Computed values

| Compound | Space group | Theory | Remark | Result | observed |
|---|---|---|---|---|---|
| KI | Fm-3m | r2SCAN0 | - | static permittivity 5.0 | static permittivity = 4.94 (cubic, at 2 MHz) |
| AsCV2 MAX phase | - | vdW-DF3-opt2 | - | volume 11.7 Å³/atom | - |
| TlCr5Se8 | C2/m | r2SCAN | - | spin moment of Cr 2.95 μB | - |
| gold trichloride (AuCl3) | No. 14 | B3LYP | it relaxed far from the starting structure | computed band gap 3.13 eV | - |